Ga8Se5S3 (space group No. 156), biaxial ε_∥ = +2%, (0001) plane | rev-vdW-DF2 | strain energy per atom: 6.032 meV per atom | avg. in-plane stress (+ = tension): 2.121 GPa
CoSn2 (space group I4/mcm), +0.8% biaxial strain in the (100) plane | SevenNet-l3i5 (machine-learned potential) | strain energy per atom: 0.883 meV per atom | avg. in-plane stress (+ = tension): 0.929 GPa
2H-LiTaS2, uniaxially strained by -1.5% along [1-100], zero transverse strain | PET-OMAD-S (machine-learned potential) | strain energy per atom: 2.139 meV per atom | uniaxial stress (tension positive): -2.982 GPa
Pb5GeO8 (space group No. 2), biaxial ε_∥ = +2%, (001) plane | r2SCAN+rVV10 | strain energy per atom: 5.347 meV per atom | avg. in-plane stress (+ = tension): 2.792 GPa
Bi8Te3 (space group No. 166), under biaxial strain of -1.5% in the (0001) plane, other dimensions fixed | r²SCAN | strain energy per atom: 4.964 meV per atom | avg. in-plane stress (+ = tension): -1.490 GPa
BaCrS2 (space group No. 129), biaxial ε_∥ = +3%, (001) plane | MACE-MPA-0 (machine-learned potential) | strain energy per atom: 15.91 meV per atom | avg. in-plane stress (+ = tension): 3.280 GPa
rutile SnO2 (space group No. 136), biaxial ε_∥ = +1.5%, (100) plane | MACE-MPA-0 (machine-learned potential) | strain energy per atom: 4.349 meV per atom | avg. in-plane stress (+ = tension): 3.688 GPa
A15 V3Si, [110]–[001] shear strain: +1.5% | MACE-MPA-0 (machine-learned potential) | strain energy per atom: 0.661 meV per atom | shear stress: 1.114 GPa